crystal  system  theory  remark  adsorption energy (negative if bound) [eV]
MoCl5 adsorbed on amorphous SiO2 with 4.1 OH per nm²  coverage 0.69 per nm², intact  r2SCAN+rVV10  this method missed its lab check; one small patch, and a learned potential made the glass; the surface is metastable, as it has a lower form  -1.03